Calculated properties

formula	space group	case	theory	remark	result
Al2O3 on Al0.25Ga0.75N(0001)	-	Ga atom (bonded to 4 N at 1.86 to 2.00 Å; 1.9 Å from the defect's centre; 1.6 Å into the Al0.25Ga0.75N from the interface at the N face (000-1) of Al0.25Ga0.75N) at an N dangling bond (backed by three Ga) (charge -1; 1.0 Å into the Al0.25Ga0.75N from the interface at the N face (000-1) of Al0.25Ga0.75N) in a stack	r2SCAN ΔSCF on HSE06 geometries	atoms' shifts narrowly missed their lab check; one small model of the interface; the glass has partly ordered	Ga 2p CLS vs. the mean BE in the defect-free Al0.25Ga0.75N interior -0.66 eV
Ir(CH2CHCH2)(CO)3 adsorbed on Ir(111) precovered with 3.1 CH2CHCH2 per nm²	-	1.61 nm² cell	r2SCAN+rVV10//rev-vdW-DF2	the same calculation in rev-vdW-DF2 missed its lab check on clean surfaces; a bond is so stretched that an adsorbate may be little more than its pieces; a ligand is bound by another atom than usual; an adsorbed state may be short-lived; it may split as it lands	adsorption energy penalty vs. the clean surface (positive = weaker binding) 0.83 eV
the reaction CH3C(CH2)CH3* → CH3C(CH)CH3* + H* on Ni(111)	-	-	harmonic transition-state theory on optB88-vdW//rev-vdW-DF2	the same calculation in rev-vdW-DF2 missed its lab check on barriers	log10 k_fwd (s⁻¹) at 200 °C 7.6; log10 k_fwd (s⁻¹) at 300 °C 8.6; log10 k_fwd (s⁻¹) at 400 °C 9.3; log10 of the reverse rate coefficient in s⁻¹ per surface site at 300 °C, for unit coverages of the reacting species 8.0; log10 of the reaction probability per incident gas molecule at 300 °C -0.2
uncoated wurtzite-phase ZnO (10-10)	-	ordered monolayer of the sulfonic acid C4H10O3S (R-SO3H → RSO3* + H*, R = butyl, H* on a surface anion)	optB88-vdW on rev-vdW-DF2 geometries	not checked against measurements; a small difference, which magnifies errors	reaction energy per additional molecule as coverage goes from 2.39 to 2.98 nm⁻² (negative if favourable) -3.7 eV; reaction energy per additional molecule as coverage goes from 2.98 to 3.98 nm⁻² (negative if favourable) -2.1 eV
Al2O3 on the As-terminated (001) face of In0.5Ga0.5As	-	Al atom (bonded to 3 O at 1.82 to 1.90 Å and 2 Al at 2.66 to 2.83 Å; 1.2 Å from the defect's centre; 3.7 Å into the amorphous Al2O3 from the interface) at an O vacancy (charge 0; 2.8 Å into the amorphous Al2O3 from the interface) in a stack	HSE06 ΔSCF	atoms' shifts narrowly missed their lab check; one small model of the interface; the alloy is an ordered stand-in; the frozen core made Al's shifts 12% off in test molecules; not converged with the cell's size	Al 2p core-electron binding energy shift (ΔCEBE), zeroed at the interior average of the amorphous Al2O3 film without the defect -0.52 eV
Q³ α-cristobalite SiO2(101) surface (4.9 SiOH nm⁻²)	-	band of the O-H stretch of OH bonded to Si (2 modes per cell) at the reacting site before the step O-SiMe3* + [AlMe2(OiPr)]2 → O-Al2Me3(OiPr)2* + SiMe4 (earlier: SiMe3(NMe2) binds at O-H and loses NMe2 as HNMe2), 1.6 nm² cell	DFT-PBEsol	not checked against measurements; rough, from few k-points	IR intensity per cell summed over both in-plane directions 580 km/mol
a-InGaZnO4	-	Zn atom (bonded to 5 O; 3.64 Å from the defect) at interstitial H (charge +1; as a hydroxyl; nearest metals Zn at 2.6 Å, In at 2.6 Å, Ga at 2.6 Å, In at 2.7 Å and Zn at 2.8 Å)	LAK on r2SCAN geometries	such values missed their lab check; a learned potential made the glass; includes a lasting rearrangement of the glass	QCC C_Q for Zn-67 -23.6 MHz
amorphous In2O3	-	O atom (bonded to 4 In; 3.62 Å from the defect) at interstitial H (charge +1; as a hydroxyl; nearest metals In at 2.4 Å, In at 2.6 Å, In at 2.7 Å, In at 2.9 Å and In at 3.0 Å)	LAK on r2SCAN geometries	such values missed their lab check; a learned potential made the glass	¹⁷O quadrupolar coupling constant C_Q 2.50 MHz
(0001)-oriented wurtzite Al0.67Sc0.33N between shorted (110)-oriented molybdenum electrodes	-	8 cation planes thick, ordered alloy with zigzag chains of the rarer cation, bcc Mo strained to fit the film, abrupt single-domain model, with 1 N removed and 1 O added for each outermost cation at its top interface, polarized away from the top interface	RPBE on r2SCAN+rVV10 geometries	not checked against measurements	Ez in the film (+z along the out-of-plane polarization) 2.5 MV/cm
amorphous Ga-Zn-O with Ga:Zn = 2:1	-	Ga atom (bonded to 4 O; 3.74 Å from the defect) at an O vacancy holding one H (charge +1; as H on metal; the missing O was bonded to 2 Ga and 1 Zn; nearest metals Ga at 2.1 Å, Zn at 2.4 Å, Ga at 2.5 Å, Ga at 2.6 Å and Zn at 3.2 Å)	DFT (r2SCAN)	such values missed their lab check; a learned potential made the glass; the sign means little, as η is near 1	⁷¹Ga quadrupole coupling constant (C_Q) 19.4 MHz; EFG tensor asymmetry 0.94
amorphous In-Ga-Zn-O (In:Ga:Zn = 2:1:3)	-	hydroxyl's H at interstitial H (charge +1)	LAK on r2SCAN geometries	such values missed their lab check, which had only other elements; a learned potential made the glass; some sites include a lasting rearrangement of the glass	size of the quadrupole coupling C_Q of ²H (mean over the 5 sites where its O is bonded to 1 In, 1 Ga and 1 Zn) 0.247 MHz; mean magnitude of the ²H quadrupolar coupling constant C_Q over the 5 sites whose O is bonded to 1 In and 2 Zn 0.199 MHz; site-averaged ²H quadrupolar coupling magnitude abs(C_Q) over 5 sites with the host O bonded to 3 Zn 0.227 MHz
6-layer MoS2 stacked AbA CaC AbA CaC AbA BcB from the bottom up	-	sites lettered from the bottom, anions in capitals	r2SCAN+rVV10	not checked against measurements	contribution of layer 5 from the bottom to the conduction band minimum 0.00 %; contribution of layer 6 from the bottom to the conduction band minimum 0.00 %
the sublimation Ni2(C8H20O4Sb)4(s) → Ni2(C8H20O4Sb)4(g)	-	molecular crystal, space group P-1, 1 formula unit per primitive cell	PBE0-D4//rev-vdW-DF2	the same calculation in rev-vdW-DF2 missed its lab check on differences between like compounds	ΔE_sub (static, no vibrations) 221.5 kJ mol⁻¹; subl. enthalpy (298 K, ΔE_static − 2RT approximation) 216.5 kJ mol⁻¹; D4 dispersion correction to the static sublimation energy 252.0 kJ mol⁻¹
reaction Ni(Me-amd)2* → Ni(CH3NC(CH3)NCH2)(Me-amd)* + H* on Ni/Si-terminated NiSi(111) precovered with 3.9 I per nm²	-	1.54 nm² cell, Me-amd: N,N'-dimethylacetamidinate	rev-vdW-DF2	this method missed its lab check on clean surfaces' barriers; the barrier may be far too high, as the path may not begin at the reactant's lowest pose; the layer rearranges into a higher form than its reference, and a lower one may exist	transition-state energy referenced to the vapor-phase reactant -2.35 eV; transition-state energy relative to that on the clean surface, both referenced to the gas phase 1.12 eV
amorphous Ga-Zn-O with Ga:Zn = 1:2	-	O atom (bonded to 1 Ga and 3 Zn at 1.85 to 2.10 Å) (the highest in coupling of 3 such), defect-free, quenched sample 7	r2SCAN with semicore states	such values missed their lab check; a learned potential made the glass	¹⁷O quadrupolar coupling constant C_Q 2.86 MHz
cubic yttrium oxide	No. 206	Hf–O defect pair (Hf_Y–O_i), charge 0, spin 1/2, on the Y site with 6 O at a mean 2.28 Å, about C1 symmetry, nucleus: Hf with 7 O at 2.11 to 2.23 Å, part of the defect, 2.11 Å from the atom with the most spin	PBEsol on HSE06 geometries	this charge is never the stable one	Voronoi atomic spin population ρ -0.011 electrons
gaseous PtI	-	name: platinum monoiodide	binary-encounter-Bethe (BEB) theory on G0W0 levels//ωB97X-D3(BJ)	not checked against measurements	kiz (Maxwellian, Te = 2 eV) 9.1e-16 m³/s; kiz (Maxwellian, Te = 3 eV) 5.8e-15 m³/s; kiz (Maxwellian, Te = 5 eV) 3e-14 m³/s; kiz (Maxwellian, Te = 10 eV) 1.2e-13 m³/s
Bi substituting for Ru in amorphous Ru72B28	-	mean over sites	RPBE on r2SCAN geometries	not checked against measurements; a learned potential made the glass; some hops differ from the host atom's; sites were chosen for an easy hop of the host's atom	Eb(solute–V_Ru), neighbouring pair, positive for attraction 0.91 eV
polar orthorhombic (Pca21) Hf0.25Zr0.75O2 with Ca on 6.25% of the cation sites and compensating vacancies on 3.12% of the O sites	-	stress-free, one quasi-random Zr23Hf7Ca2O62 cell, uniform polarization reversal with the polar and spacer layers swapping roles	r2SCAN+rVV10	not checked against measurements	ΔEsw (switching barrier) 47.7 meV per formula unit; relative energy of the reversed state (initial state = 0, dopants not redistributed) 41.5 meV per formula unit; spontaneous polarization Ps (half the switched charge along c) 43.8 μC/cm2
hydroxylated α-Al2O3(0001) slab bearing 15.3 bridging OH per square nanometer of surface	-	band of the antisymmetric C-H stretch of CH2 bonded to C and Zn (mixed with the antisymmetric C-H stretch of CH3 bonded to C; one mode per cell) at the reacting site after the step O-SiMe3* + ZnEt2 → O-ZnEt* + SiMe3Et (earlier: SiMe3(NMe2) binds at O-H and loses NMe2 as HNMe2), 1.4 nm² cell	r2SCAN+rVV10	such values missed their lab check in r2SCAN+rVV10; the product may have lower forms	ω_harm 3056 cm⁻¹; anharmonic wavenumber estimated from a Morse potential 2924 cm⁻¹; harmonic frequency ω of the deuterated analog (D for H) 2261 cm⁻¹
Ge (germanium)	No. 227	ordered alloy with S substituting for 1 of 16 Ge atoms, neutral Ge15S cell of symmetry F-43m	DFT-PBEsol	-	average lattice parameter a referred to the host unit cell 5.705 angstrom
vapor-phase conversion of SiHI2CH2CH3 and Zn(C2H5)2 into SiI2(CH2CH3)2 and ZnH(C2H5) by exchange of ligands	-	-	PW6B95-D3(BJ)//ωB97X-D3(BJ)	not checked against measurements	enthalpy change of the reaction at 298 K -41.3 kJ mol⁻¹
amorphous In-Ga-O with In:Ga = 2:1	-	Ga atom (bonded to 6 O; 2.57 Å from the defect) at an O vacancy holding two H (charge +2; as one H on metal and a hydroxyl; the missing O was bonded to 2 In and 2 Ga; nearest metals Ga at 1.8 Å, Ga at 1.9 Å, In at 2.7 Å, In at 3.2 Å and Ga at 3.5 Å)	DFT (r2SCAN)	such values missed their lab check; a learned potential made the glass; includes a lasting rearrangement of the glass	⁷¹Ga quadrupole coupling constant (C_Q) 5.7 MHz; EFG tensor asymmetry 0.43
W(110) surface with a 1/2 ML (2×1) oxygen overlayer in threefold sites	-	surface W atom (bonded to O and 10 W, and to C of the adsorbate; 1.1 Å below the adsorbate-free surface's top heavy atom; one of 2 alike) beside the adsorbed product of the step AlMe3 → AlMe2* + Me*, coverage 0.88 per nm²	r2SCAN+rVV10	the product may have lower forms	d_W-O 2.10 angstrom; shortest W–W bond length 2.64 angstrom; length of the longest tungsten–tungsten bond 3.21 angstrom; distance from surface W to the bonded C atom of the adsorbate 2.26 angstrom